Calculated properties

Within revPBE+D3, the (110) SrCaPBr surface (P4/mmm) (6.1 Å film) is found to have an ionization potential of 3.41 eV. Within WC, the (110) zircon-type BNbO4 surface (6.5 Å film) is found to have an ionization potential of 7.72 eV.